DFT results

When an O vacancy near the interface of GeO2 on Ge(110) (0.6 Å into the amorphous GeO2 from interface 1, at a site bonded to 2 Ge) is calculated with r²SCAN (remark: one site in one model; shallow levels aren't counted), the thermodynamically stable charge state across the entire band gap of Ge is 0.00 e.